AgHSe (Aem2), (100)-plane biaxial strain: +1%
functional: r²SCAN+D3(BJ)
longest H–X distance (X = first-shell neighbor): 1.471 angstrom
lattice strain perpendicular to the (100) planes: -0.944 %

TlTeH (P-1), (100)-plane biaxial strain: +1.6%
functional: rVV10
longest H–X distance (X = first-shell neighbor): 0.753 angstrom